First-principles data

Q: What does r²SCAN give for Li3NbO4 (Pmn21, no. 31) (remark: doubtful)?
A: The orientationally averaged effective hole mass (harmonic average) is 3.385 m₀.

Task: estimate the r2SCAN+D3(BJ) result for a two-dimensional (2D) nanosheet of GaCl (C2/m, no. 12) (3-layer stack).
Answer: orientationally averaged effective hole mass (harmonic average) 0.114 m₀

Task: estimate the PBEsol result for KPH (P1, no. 1) (remark: doubtful).
Answer: orientationally averaged effective hole mass (harmonic average) 1.783 m₀

Task: estimate the r²SCAN result for Mg2Hg4Se5S (P1, no. 1).
Answer: orientationally averaged effective hole mass (harmonic average) 0.182 m₀, Hill shear modulus 14.91 GPa, E_VRH 40.75 GPa, ΔH_mix relative to MgHg2S3 (Cm) and MgHg2Se3 (Cm) 3.462 meV/atom, Poisson's ratio (Voigt–Reuss–Hill average) 0.367 and polycrystalline longitudinal sound velocity 3.336 km s⁻¹

Task: estimate the PBEsol result for K2Na2OBr2 (I4/mmm, no. 139) (remark: doubtful).
Answer: orientationally averaged effective hole mass (harmonic average) 1.430 m₀

Task: estimate the rVV10 result for CrSeI (P21/m, no. 11) (remark: doubtful).
Answer: orientationally averaged effective hole mass (harmonic average) 1.425 m₀

Task: estimate the r2SCAN+D3(BJ) result for La3LuO4Bi4S8 (I4mm).
Answer: orientationally averaged effective hole mass (harmonic average) 0.228 m₀ and ΔH_mix relative to LuOBiS2 (P4/nmm) and LaOBiS2 (P4/nmm) 4.834 meV/atom

Task: estimate the PBEsol result for Cd3Zn3Se5Te (Cm).
Answer: orientationally averaged effective hole mass (harmonic average) 0.165 m₀

Task: estimate the PBEsol result for LaBS3 (P21/m, no. 11).
Answer: orientationally averaged effective hole mass (harmonic average) 0.531 m₀, Hill shear modulus 17.15 GPa, E_VRH 45.85 GPa, Poisson's ratio (Voigt–Reuss–Hill average) 0.337 and polycrystalline longitudinal sound velocity 4.226 km s⁻¹

Q: What does r²SCAN give for a two-dimensional (2D) nanosheet of PdP2S6 (C2, no. 5) (3-layer stack)?
A: The orientationally averaged effective hole mass (harmonic average) is 0.669 m₀.

Q: What does r²SCAN give for Na2CdSiS4 (I-42m)?
A: The orientationally averaged effective hole mass (harmonic average) is 1.138 m₀.

Task: estimate the PBEsol+D3(BJ) result for In2Ga2TeSe2S (Pm, no. 6).
Answer: orientationally averaged effective hole mass (harmonic average) 0.216 m₀